Simulation summary

Within r2SCAN+rVV10, a chlorine atom occupying a selenium lattice site (site 3 of 3) in monoclinic Zn₅Mg₃S₅Se₃ in #6 (1 of 6 replaced) is found to have a substitution energy of 1.41 eV.
A tin atom occupying a phosphorus lattice site (next to 4 Al) in rhombohedral Al₅In₂P₃As₄ in #160 (1 of 9 replaced) was studied in AM05 (remark: doubtful: it includes the strain energy of another functional's geometry), where its substitution energy equals 2.43 eV.
Within r²SCAN, W substituting for V in VRh3 in Pm-3m (1 in 8) is found to have a substitution energy of 0.59 eV.
Within HSE, a zirconium atom occupying a tantalum lattice site (11-fold site) in triclinic tantalum copper germanide (Ta₅Cu₄Ge₄) in #2 (1 of 10 replaced) (remark: doubtful: it includes the strain energy of another functional's geometry) is found to have a substitution energy of -0.95 eV.
An aluminum atom occupying a carbon lattice site (next to 2 Ge and 2 Sn) in monoclinic SnGe₅C₂ in #8 (1 of 8 replaced) was studied in r²SCAN, where its substitution energy equals 0.16 eV.
Within LDA, a tin atom occupying an antimony lattice site in trigonal cesium rubidium cadmium antimonide (CsRbCd₂Sb₂) in #164 (1 of 8 replaced) (remark: doubtful: it includes the strain energy of another functional's geometry) is found to have a substitution energy of 1.08 eV.
A titanium atom occupying a tantalum lattice site in half-Heusler SnCoTa (1 of 8 replaced) was studied in GGA-PBEsol, where its substitution energy equals -0.04 eV.
Within PET-OMat-S (machine-learned potential), an indium atom occupying a cadmium lattice site (next to 4 S) in monoclinic Cd₃Pb₃S₄Se₂ in #8 (1 of 9 replaced) is found to have a substitution energy of 0.40 eV.
Within PET-OMat-S (machine-learned potential), a platinum atom occupying a palladium lattice site in monoclinic calcium palladium silicide (CaPdSi) in #14 (1 of 8 replaced) is found to have a substitution energy of -0.52 eV.
An indium atom occupying a platinum lattice site in hexagonal platinum boride (Pt₂B) in #194 (1 of 16 replaced) was studied in GGA-PBEsol, where its substitution energy equals -0.06 eV.
In substituting for Sn (site 4 of 8) in AuCuSn2 in P3m1 (1 in 24) was studied in GGA-PBEsol, where its substitution energy equals -0.01 eV.
C substituting for N (site 7 of 8) in InGa7N8 in Pm (1 in 16) was studied in PBEsol+D3(BJ) (remark: doubtful: it includes the strain energy of another functional's geometry), where its substitution energy equals 3.99 eV.
A tin atom occupying a bismuth lattice site in tetragonal Sc₄BBi₂ in #139 (1 of 10 replaced) was studied in GGA-PBEsol, where its substitution energy equals -0.09 eV.
A lead atom occupying a molybdenum lattice site (site 2 of 3) in cubic Nb₉Mo₇ intermetallic in #221 (1 of 14 replaced) was studied in SevenNet-l3i5 (machine-learned potential), where its substitution energy equals 1.85 eV.
A lead atom occupying an indium lattice site (14-fold site) in tetragonal In₂Cu₂Pd₂TiZr in #115 (1 of 8 replaced) was studied in r²SCAN, where its substitution energy equals 0.72 eV.
Within HSE, a magnesium atom occupying a zirconium lattice site in tetragonal zirconium monosulfide in #129 (1 of 16 replaced) (remark: doubtful) is found to have a substitution energy of 0.72 eV.
Within r²SCAN, a sulfur atom occupying an oxygen lattice site (site 4 of 6) in monoclinic Ta₂GeO₆ in #9 (1 of 24 replaced) is found to have a substitution energy of 4.85 eV.
An iron atom occupying a platinum lattice site (5-fold site) in orthorhombic calcium platinum gallium silicide (CaPt₂GaSi) in #67 (1 of 12 replaced) was studied in GGA-PBEsol, where its substitution energy equals 2.25 eV.
Within MACE-MPA-0 (machine-learned potential), Ni substituting for Fe in FeRh6Pt in P4/mmm (1 in 4) is found to have a substitution energy of 0.33 eV.
Within r²SCAN, a beryllium atom occupying a tin lattice site in tetragonal CZTS in #121 (1 of 4 replaced) is found to have a substitution energy of -0.50 eV.
A germanium atom occupying a carbon lattice site in alpha-Ti₃C₂Si (1 of 16 replaced) was studied in LDA (remark: doubtful: it includes the strain energy of another functional's geometry), where its substitution energy equals 3.91 eV.
A zirconium atom occupying an yttrium lattice site in cubic LaYOs₄ intermetallic in #216 (1 of 4 replaced) was studied in r2SCAN+D3(BJ)-ATM+SOC, where its substitution energy equals 0.22 eV.
Within r2SCAN+SOC, a molybdenum atom occupying a scandium lattice site (site 2 of 2) in monoclinic Sc₆PTe₃Se₂ in #12 (1 of 18 replaced) (remark: doubtful: it includes the strain energy of another functional's geometry) is found to have a substitution energy of 3.67 eV.
Within HSE, a gallium atom occupying a silicon lattice site in orthorhombic Sc₇Si₂Te₂ in #44 (1 of 6 replaced) is found to have a substitution energy of 0.47 eV.
Within r²SCAN, Bi substituting for Te in Mg2CdHgTe4 in I-4 (1 in 16) (remark: doubtful: it includes the strain energy of another functional's geometry) is found to have a substitution energy of 2.17 eV.
Within r2SCAN+D3(BJ), a tellurium atom occupying a sulfur lattice site (site 1 of 5) in triclinic Cu₂Ba₃Cs₂Sb₂S₁₀ in #2 (1 of 20 replaced) (remark: doubtful: it includes the strain energy of another functional's geometry) is found to have a substitution energy of 1.03 eV.
A zirconium atom occupying a scandium lattice site in tetragonal scandium platinum silicide (ScPt₂Si₂) in #129 (1 of 8 replaced) was studied in r²SCAN, where its substitution energy equals 0.24 eV.
Ge substituting for Ga in Ag6ZnGa in P4/mmm (1 in 4) was studied in GAM (remark: doubtful: it includes the strain energy of another functional's geometry), where its substitution energy equals 0.58 eV.
W substituting for Ti in Ti2GaN in P63/mmc (1 in 16) was studied in GGA-PBEsol, where its substitution energy equals 2.20 eV.
A selenium atom occupying a tellurium lattice site (7-fold site) in monoclinic copper gold telluride (CuAu₂Te₄) in #12 (1 of 16 replaced) was studied in PET-OMat-S (machine-learned potential), where its substitution energy equals 0.07 eV.
Hf substituting for Zr (site 2 of 3) in Zr3Al2 in P42/mnm (1 in 24) was studied in r2SCAN+SOC, where its substitution energy equals 0.16 eV.
An iodine atom occupying a selenium lattice site (next to 2 Hg and 2 Zn) in orthorhombic Zn₂HgSSe₂ in #44 (1 of 10 replaced) was studied in r²SCAN, where its substitution energy equals 1.20 eV.